[LDA] GePb₄Sn₃ (space group Cmm2, No. 35), ε_[001] = +3.6%, uniaxial: volume = 35.8 Å³/atom
[HSE06] B20 MnSi (space group P213), +2.25% biaxial strain in the (001) plane: calculated band gap = 0.00 eV; vs lab value: unstrained MnSi (P213): band gap 0 eV (a metal, no gap)
[MACE-MPA-0 (machine-learned potential)] CrNb₂Ti (space group P4/mmm, No. 123): lowest optical phonon at the zone centre (negative if imaginary) = 106.9 cm⁻¹
[HSE06] InSH (space group P-6m2), on the lattice of LaSH: density of states within about 0.2 eV of the Fermi level = 0.312 states/eV per atom, mean Fermi velocity = 5.918 10⁵ m/s
[HSE06] HfSe (space group P6̄m2, No. 187), cell parameters taken from TiSe: density of states within about 0.2 eV of the Fermi level = 0.059 states/eV per atom
[PET-OMat-S (machine-learned potential)] Hf4InSnN2 (space group P-6m2): shear modulus (Hill average) = 73.47 GPa, Young's modulus (Hill average) = 188.4 GPa, elastic constant C11 = 231.7 GPa, elastic constant C12 = 88.73 GPa, elastic constant C13 = 109.3 GPa, elastic constant C33 = 220.5 GPa
[TASK] Si₇Sn (space group I4̄2m, No. 121), under biaxial strain of -2% in the (001) plane: calculated smallest direct gap = 1.147 eV
[optB88-vdW] Ga₂LaSc (space group P4/mmm, No. 123), ε_[001] = +1%, uniaxial: calculated band gap = 0.00 eV
[r2SCAN] Ni8Sn (space group I4/mmm), +3% biaxial strain in the (001) plane: lattice constant a = 7.800 Å, lattice constant c = 3.462 Å, density = 9.277 g/cm³, mean distance to the nearest neighbour = 2.453 Å, shortest distance from Ni to its first shell of neighbours = 2.408 Å, longest distance from Ni to its first shell of neighbours = 2.716 Å
[rSCAN] Ga₃Ge₂ZnZr₃ (space group P6̄2m, No. 189): density of states within about 0.2 eV of the Fermi level = 0.508 states/eV per atom
[PBEsol] Al₄Nb₃TaV₄ (space group Pmm2, No. 25): lowest optical phonon at the zone centre (negative if imaginary) = 83.37 cm⁻¹
[PBEsol] MgNSc₂Ti (space group P4/mmm, No. 123): density of states within about 0.4 eV of the Fermi level = 0.799 states/eV per atom, highest zone-centre vibration of the computed cell = 505.0 cm⁻¹
[MS-PBEl] YZrZnCd (space group I4/mmm): density of states within about 0.2 eV of the Fermi level = 0.864 states/eV per atom
[HSE12s] C₆MoNbSi₄ (space group Pmm2, No. 25): density of states within about 0.4 eV of the Fermi level = 0.204 states/eV per atom
[r2SCAN] Cd₆HgSeTe₆ (space group R3m, No. 160): hole mass (harmonic mean over directions) = 0.173 m_e
[HSE06] Pt₂ScZn (space group I4/mmm, No. 139): energy of formation = -1.15 eV/atom
[BEEF-vdW] Mg₄ScSr (space group F4̄3m, No. 216), ε_[110] = +0.8%, uniaxial: density of states within about 0.2 eV of the Fermi level = 0.867 states/eV per atom, energy relative to the unstrained cell = 0.294 meV/atom, uniaxial stress, positive in tension = 0.424 GPa
[PBEsol+SOC] Cu₂PdPt (space group Fm3̄m, No. 225): density of states within about 0.2 eV of the Fermi level = 1.080 states/eV per atom
[PET-OMAD-S (machine-learned potential)] Sc5GaN6 (space group Pmmm): lowest optical phonon at the zone centre (negative if imaginary) = 94.39 cm⁻¹
[r2SCAN] CuFe₂V (space group I4̄m2, No. 119) (remark: doubtful): volume = 12.1 Å³/atom
[PET-OMat-S (machine-learned potential)] Al₃AsP₂ (space group P4̄m2, No. 115) (remark: without LO-TO splitting): top optical phonon = 461 cm-1
[HISS] AgCu (space group Pm-3m), on the lattice of PdCu: density of states within about 0.2 eV of the Fermi level = 0.245 states/eV per atom, mean Fermi velocity = 12.54 10⁵ m/s
[PBEsol] Cu₉LiPd₂ (space group P3̄m1, No. 164): density = 9.128 g/cm³, mean distance to the nearest neighbour = 2.555 Å, lattice constant a = 5.137 Å, lattice constant c = 6.303 Å, mean distance from Pd to its 12 nearest neighbours = 2.573 Å, mean distance from Li to its 12 nearest neighbours = 2.564 Å
[DD-RSH-CAM] CGd₂N₂O₂ (space group P3̄m1, No. 164): largest spin moment on one atom = 6.981 μB